First-principles data

Formula & Symmetry & Method & Speed of sound (shear waves, polycrystal) [km/s] & Debye temperature from elastic constants [K] \\
\hline
monoclinic BaZn$_2$SiGeO$_7$ & P2$_1$/m & MACE-MPA-0 (machine-learned potential) & 2.498 & 337.8 \\
BaSr2SnO & P4/mmm & PBEsol & 2.559 & 275.7 \\